First-principles data

DFT-PBEsol predicts that Li<sub>4</sub>AgCl<sub>5</sub> in I4/mmm has a Debye temperature from elastic wave velocities of 311.8 K.
PET-OMAD-S (machine-learned potential) predicts that HfSnGeSi<sub>3</sub>N<sub>8</sub> in Pm has a Debye temperature from elastic wave velocities of 432.5 K.